Computed values

anatase HfO2; DFT-PBE (remark: doubtful); E − E_fluorite: -79.32 meV per atom